compound; space group; case; method; mean atomic volume [Å^3/atom]
Ti₃ScSb₄; R3̄m; -; r²SCAN+rVV10; 23
Bi₂GaZr₅; P4/mmm; -; r²SCAN+rVV10; 22
Y2Ti3B2; Pmmn; -; r²SCAN; 17
Cu₂PtTi; I4/mmm; -; r²SCAN; 14
Al₆B; Cmcm; -; r²SCAN; 15
InZnSbTe; R3m; -; r²SCAN+rVV10; 32
ZrSr₂Se₄; P2₁/c; -; r²SCAN; 28
BiSn₂F; P1; -; r²SCAN+rVV10; 28
W₃Nb₆La₂Te₃O₃₆; P3̄m1; -; r²SCAN; 14
Mg₅SrGe₃; Cmcm; -; r²SCAN; 23
Y2Zr2O7; P-1; -; r²SCAN; 13
BiGeNbSe₆; P3̄1m; -; r²SCAN+rVV10; 28
AuFe₃; Pm3̄n; -; r²SCAN; 14
CuPO₄; Pnma; -; r²SCAN+U; 13
Os2TaAl; Fm-3m; -; r²SCAN; 15
MoSnAu₂S₆; Pm; -; r²SCAN+rVV10; 22
Sr2YCu2O6; I4/mmm; -; r²SCAN; 13
Mn₃Ti₃Ge₂Si; P6̄2m; -; r²SCAN; 15
Be₄W₃B₄; Immm; -; r²SCAN; 9
Au2InSn2Si3; Pmma; -; r²SCAN; 23
ZnNi₃Fe₂; Cmmm; -; r²SCAN; 12
Mo₂SiO₇; P4/mbm; -; r²SCAN+rVV10; 12
Ag₅Nb₃; C2/m; -; r²SCAN; 18
IrNi₂Cr; P4₂/mmc; -; r²SCAN; 12
ZnNi2ZrO5; Pc; -; r²SCAN+U; 11
Al₂Co; P2₁/c; -; r²SCAN; 13
CrOs2Rh2; R-3m; -; r²SCAN; 14
Zn₁₁Ta₈; P6̄m2; nonmagnetic calculation; r²SCAN; 15
Au₃Sc₂P₄; P1̄; -; r²SCAN+rVV10; 21
CoFe₃W₂; R3̄m; -; r²SCAN; 13
WHfO₄; P2₁/c; -; r²SCAN; 12
In₂GdO₄; P2₁/m; -; r²SCAN; 15